With r2SCAN+rVV10, we obtain for tetragonal RuBi₄I₂ (No. 87) an E_form of -0.22 eV/atom. Calculations on monoclinic ZnP₄O₁₁ (No. 14) with r2SCAN yield an E_form of -2.18 eV/atom.